Simulation summary

adsorbate-free W(110), Cl atom (bonded to 3 W of the surface) of reacted SiCl2 (split into ClSi (on W) and Cl (on W)), coverage 0.88 per nm² | r²SCAN+rVV10 (remark: other products may be lower) | shortest Cl(adsorbate)–W(surface) bond length 2.48 angstrom | longest adsorbate–surface Cl–W bond 2.58 angstrom | vertical distance above the highest heavy atom of the adsorbate-free surface 1.9 angstrom